wz-AlN:Mg,Ta with 16.7% Mg and 8.33% Ta as percentages of all cation sites, (0001) epitaxial film, +2% biaxial strain, alloy modeled by one Al36Mg8Ta4N48 SQS, polarization reversal of 48 formula units along the lowest path found without constraints; PBEsol (remark: not checked against measurements); barrier height for polarization switching: 69.3 meV per formula unit
gas-phase dissociation CuCp(PF3)⁺ → CuCp⁺ + PF3; ωB97M-V//ωB97X-D3(BJ) (remark: not checked against measurements); dissociation energy (T = 0 K): 1.43 eV
amorphous InGaZnO4 cooled from the melt at 270 K/ps, Zn atom (with a share of the trapped electrons; neighbours O at 1.96, 2.03 and 2.26 Å; nearest metal Zn at 2.76 Å; 1.49 Å from the defect) at an O vacancy (charge 0; the missing O was bonded to 2 In and 2 Zn; nearest metals Zn at 1.5 Å, Zn at 1.9 Å, In at 1.9 Å, In at 2.4 Å and Ga at 3.5 Å); r²SCAN (remark: a learned potential made the glass); s-electron gain inside the atomic sphere vs. the same atom with no defect: 0.05
Ge:B (Fd-3m, [B] = 6.8×10²⁰ cm⁻³, 1.56% of Ge sites), neutral dopants in a periodic supercell, undoped r2SCAN lattice parameters, without SOC, CBM taken at L; r²SCAN (remark: not checked against measurements); Fermi velocity relative to that of the undoped band, corrected for supercell zone folding: 0.99; spectral weight of the unfolded band at the Fermi surface: 99 %; B-derived fraction of the band at the Fermi level EF: 1.2 %; site-projected band weight at the Fermi surface (replaced atom, before doping): 1.6 %
loss of one H atom from adsorbed HCHO to the Rh(111) surface, leaving HCO* and H*; RPBE//rev-vdW-DF2; transition-state energy relative to the adsorbed reactant: 0.14 eV; transition-state energy relative to the gas-phase reactant: -0.21 eV
SiClI adsorbate on IrSi(011) with Si termination, indexed with axes b < a < c; RPBE//rev-vdW-DF2 (remark: the same calculation in rev-vdW-DF2 missed its lab check); formation energy (gas-phase reference states: HCl, SiH4, HI, H2): -2.43 eV
the reaction SiH2SiH2* → 2 SiH2* on Si-terminated MnP-type RhSi(011) (axes b < a < c); RPBE//rev-vdW-DF2 (remark: not checked against measurements); reaction energy with each species adsorbed separately: -0.20 eV
gaseous Ru(cod), name: (1,5-cyclooctadiene)ruthenium; ωB97M-V//ωB97X-D3(BJ) (remark: not checked against measurements); first vertical ionization energy: 6.24 eV; adiabatic IE: 6.08 eV
gas-phase reaction Pt(PF3)3 → Pt(PF3)2 + PF3; a collision-limit estimate on ωB97M-V//PBE0-D3(BJ) (remark: not checked against measurements); upper limit of log10 k∞ (k∞ in s⁻¹) at 200 °C: 3.9; upper limit of log10 k∞ (k∞ in s⁻¹) at 300 °C: 6.5; upper limit of log10 k∞ (k∞ in s⁻¹) at 400 °C: 8.3
Pca2₁ HfO2 with 12.5% Y on cation sites, compensated by vacancies on 3.12% of O sites, (001) film, 0% biaxial strain, one Hf28Y4O62 SQS; r²SCAN+rVV10; effective coordination number of yttrium: 6.8; mean bond distance of Y to its bonded neighbours: 2.285 angstrom; effective coordination number of hafnium: 6.5; mean bond distance of Hf to its bonded neighbours: 2.124 angstrom; effective coordination number of oxygen: 3.4; mean bond distance of O to its bonded neighbours: 2.137 angstrom
amorphous Ga-Zn-O with Ga:Zn = 1:2, Zn atom (bonded to 4 O; 3.20 Å from the defect) at interstitial H (charge -1; as H on metal; nearest metals Zn at 1.6 Å, Zn at 1.8 Å, Zn at 2.8 Å, Zn at 3.2 Å and Ga at 3.3 Å); HSE06 on r²SCAN geometries (remark: such values missed their lab check; a learned potential made the glass; usually not the lowest form at this charge; includes a lasting rearrangement of the glass); nuclear quadrupole coupling constant C_Q of ⁶⁷Zn: -17.6 MHz
gas-phase dissociation ZnMe(dmae) → ZnMe + dmae, dmae: 2-dimethylaminoethoxo; r²SCAN-D4//ωB97X-D3(BJ) (remark: not checked against measurements); bond dissociation energy (BDE) at 0 K: 3.85 eV
As2Se3 (C2/m), Cl on the Se site (Cl_Se), Wyckoff position 4i, 3-fold coordinated by As, average bond length 2.62 Å; r²SCAN+rVV10 with HSE06 band edges (remark: this method missed its lab check); maximum stable charge state, q_max: 1 e; lowest stable charge state: -1 e
Si–N bond cleavage in the silicon nitride cluster model Si(NHSiH3)2(OH)-NHSiH3 by HF with acetic acid in aqueous solution, 3 more waters included explicitly, 1 mol dm⁻³ etchant with its components already associated, proceeds associatively; ωB97M-V/SMD//B3LYP-D4 (remark: this method missed its lab check; the change with temperature is unreliable; ωB97M-V's Si-N barriers are far below those from measured etch rates); activation free energy at 80 °C (largest rise from the reactants or any earlier minimum): 43.3 kJ mol⁻¹; decadic logarithm of the Eyring–Polanyi rate per bond in s⁻¹ at 80 °C with the pre-formed etchant complex at 1 mol dm⁻³: 6.5
180° domain wall on the (11-20) plane in wurtzite CdS, a-plane (armchair) inversion domain boundary, -3% basal-plane biaxial strain; LDA on r²SCAN+rVV10 geometries (remark: not checked against measurements); areal energy density of the domain wall: 177 mJ/m²; domain-wall sideways-motion barrier per unit area (entire wall advancing one step): 150.9 mJ/m²
initially pristine α-Al2O3(0001) with HCl adsorbed at 15.3 nm⁻², reaction HCl(g) → HCl(surface, split or whole), in-plane supercell area: 1.37 nm2; RPBE//r²SCAN+rVV10 (remark: not checked against measurements; a rebuilt layer, which a real surface needn't reach); average ΔE of reaction over the coverage range from zero to the present coverage: -0.30 eV; interval-averaged reaction energy (coverage from 10.2/nm² to the current coverage): 0.67 eV
gas-phase dissociation SiCl3(OMe) → SiCl2(OMe) + Cl; ωB97M-V//ωB97X-D3(BJ) (remark: not checked against measurements); bond dissociation energy (BDE) at 0 K: 4.89 eV
gas-phase reaction SiCl3(NEt2) → SiCl3(NHEt) + C2H4; ωB97M(2)//PBE0-D3(BJ) (remark: not checked against measurements); heat of reaction at 298 K (ΔH, negative if exothermic): 77.7 kJ mol⁻¹
amorphous Ga-Zn-O with Ga:Zn = 5:1, O atom (bonded to 2 Ga and 1 Zn at 1.83 to 2.07 Å), non-defective cell, melt-quench realization 2; r²SCAN (remark: such values missed their lab check; a learned potential made the glass); ¹⁷O QCC (C_Q): 5.04 MHz; EFG asymmetry parameter η: 0.15
aqueous [Fe(C2H3O3)(H2O)4]²⁺, octahedral, sextet, ligand bound by 1 alcohol O and 1 carboxyl O, protonated at carboxyl O; ligand, in any protonation state: glycolate; ωB97M-V/SMD//B3LYP-D4 with 12 explicit outer waters; Σq_IAO(outer H2O): 0.71 e
gaseous NiBr2, name: nickel dibromide; PBE0-D3(BJ)//ωB97X-D3(BJ) (remark: not checked against measurements; a ground state's spin is unsure); adiabatic ionization energy (AIE) including structural rearrangement of the cation: 10.46 eV
gas-phase dissociative electron attachment e⁻ + VEtCl3 → VEtCl2 + Cl⁻; PBE0-D3(BJ)//ωB97X-D3(BJ) (remark: not checked against measurements); thermochemical reaction threshold ΔE(0 K): -0.19 eV
gas-phase reaction ZnMe(O2CH) → ZnHMe + CO2; PBE0-D3(BJ) (remark: not checked against measurements); ΔH‡_298K for a single step: 131.8 kJ mol⁻¹; Δ‡S (one step, 298 K, 1 bar): 3 J/(mol K)
4-layer stack of BN in Ab Ca Ab Ba stacking, stacking listed bottom to top, anions in uppercase; rev-vdW-DF2 with spin-orbit coupling (remark: not checked against measurements); valence-band maximum (VBM) energy referenced to the upper vacuum level, at a fraction 0.98 of the path from Γ to K: -5.947 eV; fraction of the VBM probability density in layer 1 from the bottom: 5 %; fraction of the VBM probability density in layer 2 from the bottom: 93 %; fraction of the VBM probability density in layer 3 from the bottom: 2 %; fraction of the VBM probability density in layer 4 from the bottom: 0.00 %; conduction band edge at M with respect to the vacuum level above the slab: -1.722 eV